crystal  symmetry  case  method  remark  result
rhombohedral Ca2NH  R-3m  -  r2SCAN+rVV10  -  calculated band gap 2.29 eV
CsRbTlBi  -  (010)-cut slab, around 9 Å in thickness, indices relative to the ordered structure's axes  TM  -  work function 2.32 eV
monoclinic ordered Mg0.4Zn0.6S0.8Te0.2  Cm  point defect Cu_i×, 30-atom host supercell  N12  doubtful: the moment doesn't fit the electron count, so bands are partly filled on this k-mesh  net spin moment of the cell 0.874 μB; largest spin moment on one atom 0.048 μB
LiC2HO2  P-1  (010) surface, 4.7 Å film  r2SCAN  -  ionization potential 6.49 eV
tetragonal MgLaY(100) surface  I4mm  7.5-Å-thick slab  r2SCAN  -  density of states within about 0.2 eV of the Fermi level 1.193 states/eV per atom
orthorhombic NbPtGe  Pnma  -  TM  doubtful: it includes the strain energy of another functional's geometry  energy of formation -0.64 eV per atom
monoclinic ordered Cd0.6Hg0.4S0.4Te0.6  Cm  -  HSE06  -  calculated smallest direct gap 0.610 eV
rhombohedral Rb2SrSe2O8  R-3m  -  HSE06  -  volume 16.6 Å³ per atom
cubic ordered Ba0.5Sr0.25Ca0.25  F-43m  -  r2SCAN  -  lattice constant a 9.650 Å
tetragonal NiAu3(110) surface  P4/mmm  10.2-Å-thick slab  HSE03  doubtful: it includes the strain energy of another functional's geometry  surface energy 1.16 J/m²
tetragonal Hf3Se2  I4/mmm  -  MS0  doubtful: it includes the strain energy of another functional's geometry  energy of formation -0.94 eV per atom
orthorhombic Ta2O5  Pmmn  point defect Cr_Ta, x_Cr = 6.25%  HSE06  doubtful: differences from other cells or methods may come from unequal k-meshes, smearings or other settings  largest spin moment on one atom 0.998 μB
cubic Cs2AgRhF6  Fm-3m  -  r2SCAN+SOC  -  mean electron mass 0.88 electron masses
tetragonal BaAg3Sn(100) surface  I4mm  5.0-Å-thick slab  PBEsol  -  density of states within about 0.2 eV of the Fermi level 0.598 states/eV per atom
trigonal Ca6Cu2Au  P-31m  -  r2SCAN  -  density of states within about 0.4 eV of the Fermi level 0.614 states/eV per atom
Ba2Bi2O2Te3  C2/m  (010) surface, 8.7 Å film  r2SCAN  -  surface energy 0.46 J/m²
tetragonal Mn2NiAl3(101) surface  P4/mmm  8.0-Å-thick slab  LDA  doubtful: it includes the strain energy of another functional's geometry  surface energy 2.51 J/m²
GaAl4P4As  Imm2  (100) surface, 5.8 Å film  PBEsol  -  ionization potential 5.47 eV
tetragonal TiMnGa4  P4/mmm  -  HSE06  -  density of states within about 0.4 eV of the Fermi level 0.221 states/eV per atom
orthorhombic Hg3Se2Te  Pmm2  -  HSE06  -  calculated gap between filled and empty levels 0.000 eV
tetragonal SrNiSn2Ge  I4mm  point defect V_Ge×, 25-atom host supercell  PBEsol+DMFT  -  largest lasting moment of a d shell in the paramagnet 0.033 μB; largest instantaneous moment of a d shell 0.942 μB
monoclinic ordered ZnSe0.5Te0.5  Cm  -  Stillinger-Weber (force field)  -  bulk modulus 74 GPa
trigonal ZnOsF6  P3  -  SOGGA  -  volume 13.1 Å³ per atom
rhombohedral SrNi2Ge(11-20) surface  R-3m  8.2-Å-thick slab  OFR2  -  work function 3.37 eV
monoclinic Ta5Cr(100) surface  C2/m  9.7-Å-thick slab  mBEEF  -  density of states within about 0.2 eV of the Fermi level 1.092 states/eV per atom
Y3PdAg2  P-3m1  (11-20) surface, 7.5 Å film  r2SCAN  -  mean distance to the nearest neighbour 2.973 Å; distance between the film's outermost nuclei 5.117 Å; shortest distance between two atoms 2.824 Å
rhombohedral ordered ScSe0.5S0.5(11-20) surface  R3m  5.5-Å-thick slab  r2SCAN+rVV10  -  density of states within about 0.2 eV of the Fermi level 0.631 states/eV per atom
tetragonal ZrCoGe(100) surface  P4/nmm  5.7-Å-thick slab  WC  doubtful: it includes the strain energy of another functional's geometry  surface energy 2.37 J/m²
monoclinic CuB2C8N8  C2/m  atomically thin sheet, 1L nanosheet  HSE06+D3  -  ionization potential 10.75 eV
tetragonal CaMgY2  P4mm  point defect Cd_Ca, substitution level 1/8  PBEsol  -  density of states within about 0.4 eV of the Fermi level 1.217 states/eV per atom
trigonal Ti9In3O2  P-3m1  point defect Zr_Ti (13-fold site), substitution level 1/18  vdW-DF-C09  doubtful: it includes the strain energy of another functional's geometry  substitution energy 0.07 eV
orthorhombic Fe2Co5Ge(100) surface  Pbam  7.3-Å-thick slab  PBEsol  -  surface energy 2.68 J/m²